First-principles data

PBEsol ΔSCF on r2SCAN geometries run on Mo(110)/amorphous SiO2/Mo(110) with an excess of 1.8 O atoms nm⁻², mean line of the regular Si atoms 3 to 5.5 Å from the metal in the amorphous SiO2 in a stack (remark: one small model of the interface; the stack has a lower, rebuilt form; the oxide's binding energies are probably too high) finished: core-level Si 2p binding energy (from the Fermi level, calibrated to one measured line) = 103.43 eV
r2SCAN ΔSCF on HSE06 geometries run on SiO2 on Si(111) (model 2), mean line of the regular Si atoms inside the amorphous SiO2 in a stack (remark: one small model of the interface; includes this model's interface dipole) finished: core-level Si 2p binding energy (from the valence band maximum of Si, calibrated to one measured line) = 103.43 eV
r2SCAN ΔSCF on HSE06 geometries run on SiO2 on the polar faces of 4H-SiC (model 2), mean line of the regular Si atoms inside the amorphous SiO2 in a stack (remark: one small model of the interface; includes this model's interface dipole) finished: core-level Si 2p binding energy (from the valence band maximum of 4H-SiC, calibrated to one measured line) = 102.28 eV
PBEsol ΔSCF on HSE06 geometries run on HfSiO4-covered Si(001), mean line of the regular Si atoms inside the Si in a stack (remark: one small model of the interface) finished: core-level Si 2p binding energy (from the valence band maximum of Si, calibrated to one measured line) = 99.62 eV
PBEsol ΔSCF on HSE06 geometries run on HfO2/SiO2/Si0.5Ge0.5(001) (channel strained to Si), mean line of the regular Si atoms inside the amorphous SiO2 on the channel's upper face in a stack (remark: one small model of the interface; the alloy is an ordered stand-in; includes this model's interface dipole) finished: core-level Si 2p binding energy (from the valence band maximum of Si0.5Ge0.5, calibrated to one measured line) = 103.49 eV
PBEsol ΔSCF on HSE06 geometries run on SiO2 on Si0.5Ge0.5(001) biaxially strained to the Si lattice constant, mean line of the regular Si atoms inside the amorphous SiO2 in a stack (remark: one small model of the interface; the alloy is an ordered stand-in; includes this model's interface dipole) finished: core-level Si 2p binding energy (from the valence band maximum of Si0.5Ge0.5, calibrated to one measured line) = 103.98 eV
PBEsol ΔSCF on HSE06 geometries run on amorphous Hf0.5Zr0.5O2 on an amorphous SiO2 substrate, mean line of the regular Si atoms inside the amorphous SiO2 in a stack (remark: one small model of the interface) finished: core-level Si 2p binding energy (from the valence band maximum of amorphous Hf0.5Zr0.5O2, calibrated to one measured line) = 100.94 eV
r2SCAN ΔSCF on HSE06 geometries run on Si3N4-covered Si(001), mean line of the regular Si atoms inside the amorphous Si3N4 in a stack (remark: one small model of the interface; includes this model's interface dipole) finished: core-level Si 2p binding energy (from the valence band maximum of Si, calibrated to one measured line) = 101.97 eV
LAK ΔSCF on r2SCAN geometries run on TiN(001)/a-SiO2/TiN(001) stack with 1.7 extra O atoms per nm², Si atom (bonded to 3 O at 1.62 to 1.69 Å and 1 N at 1.74 Å; 2.3 Å into the amorphous SiO2 from the electrode's outer plane) in a stack (remark: atoms' shifts narrowly missed their lab check; one small model of the interface; the oxide's binding energies are probably too high) finished: core-level Si 2p binding energy (from the Fermi level, calibrated to one measured line) = 103.15 eV
PBEsol ΔSCF on r2SCAN geometries run on W(110)/amorphous SiO2/W(110) with an excess of 1.8 O atoms nm⁻², Si atom (bonded to 2 O at 1.62 to 1.76 Å and 2 W at 2.36 to 2.85 Å; 1.9 Å into the amorphous SiO2 from the electrode's outer plane) in a stack (remark: atoms' shifts narrowly missed their lab check; one small model of the interface; the stack has a lower, rebuilt form; the oxide's binding energies are probably too high) finished: core-level Si 2p binding energy (from the Fermi level, calibrated to one measured line) = 100.82 eV
r2SCAN ΔSCF on HSE06 geometries run on HfO2/SiO2/Si0.75Ge0.25(001) (channel strained to Si), mean line of the regular Si atoms inside the Si0.75Ge0.25 in a stack (remark: one small model of the interface; the alloy is an ordered stand-in) finished: core-level Si 2p binding energy (from the valence band maximum of Si0.75Ge0.25, calibrated to one measured line) = 99.54 eV
PBEsol ΔSCF on HSE06 geometries run on Si2N2O on Si(001), mean line of the regular Si atoms inside the Si in a stack (remark: one small model of the interface) finished: core-level Si 2p binding energy (from the valence band maximum of Si, calibrated to one measured line) = 99.62 eV
r2SCAN ΔSCF on HSE06 geometries run on Si3N4 on (1-100) GaN, mean line of the regular Si atoms inside the amorphous Si3N4 in a stack (remark: one small model of the interface) finished: core-level Si 2p binding energy (from the valence band maximum of GaN, calibrated to one measured line) = 100.07 eV
r2SCAN ΔSCF on HSE06 geometries run on Hf0.5Zr0.5O2/SiO2/(001) Si heterostructure, mean line of the regular Si atoms inside the amorphous SiO2 on the channel's upper face in a stack (remark: one small model of the interface; includes this model's interface dipole) finished: core-level Si 2p binding energy (from the valence band maximum of Si, calibrated to one measured line) = 103.09 eV
PBEsol ΔSCF on HSE06 geometries run on amorphous InGaZnO4 capped with amorphous SiO2 (model no. 2), mean line of the regular Si atoms inside the amorphous SiO2 in a stack (remark: one small model of the interface) finished: core-level Si 2p binding energy (from the valence band maximum of amorphous InGaZnO4, calibrated to one measured line) = 101.47 eV
r2SCAN ΔSCF on HSE06 geometries run on amorphous Al2O3 on an amorphous InGaZnO4 substrate, added Si atom (bonded to 4 O at 1.60 to 1.68 Å; 2.2 Å into the amorphous InGaZnO4 from the interface) at Si on Ga's site with added H (charge +2; 2.2 Å into the amorphous InGaZnO4 from the interface) in a stack (remark: atoms' shifts narrowly missed their lab check; one small model of the interface; includes a wider rearrangement of the stack) finished: core-level Si 2p binding energy (from the valence band maximum of amorphous InGaZnO4, calibrated to one measured line) = 100.64 eV